| compound | symmetry | case | theory | result |
|---|---|---|---|---|
| GaAl2P3 | P3m1 | - | GGA-PBEsol | calculated E$_g$^dir 2.023 eV |
| Mg$_3$Pd$_4$In$_2$ | P-3m1 | - | MACE-MPA-0 (machine-learned potential) | G$_{Hill}$ 27.10 GPa; E$_{Hill}$ 73.64 GPa; C$_{11}$ 155.6 GPa; C$_{12}$ 68.76 GPa; C$_{13}$ 50.17 GPa; C$_{33}$ 136.2 GPa |
| Mo3Co2NiSi3 | P3m1 | - | PET-OMat-S (machine-learned potential) | softest optical mode frequency at q = 0 (negative if unstable) 75.37 cm-1 |
| CaZrN$_2$ | Imma | - | r²SCAN | DOS near E$_F$ (about ±0.4 eV) 0.092 states/eV per atom; ΔE vs. R-3m order 139.7 meV atom⁻¹ |
| NbMoAl$_6$ | P4/mmm | - | GGA-PBEsol | incompressibility 140 GPa |
| Hf$_2$Ge | I4/mcm | +1.6% (110) biaxial strain | DFT-LDA | strain energy per atom 8.196 meV atom⁻¹; mean in-plane stress σ$_∥$ (positive = tensile) 4.518 GPa |
| YSc$_3$In$_2$N$_6$ | Amm2 | -2.4% (001) biaxial strain | rSCAN | average volume per atom 12.1 A^3/atom |
| Nb$_2$Mo$_2$CN$_3$ | P3m1 | pressure: 1.5 GPa | DFT-LDA | DOS near E$_F$ (about ±0.2 eV) 0.414 states/eV per atom |